With PBE0, we obtain for magnetite (ferrosoferric oxide) a calculated smallest direct band-gap energy E$_g$,dir of 1.76 eV.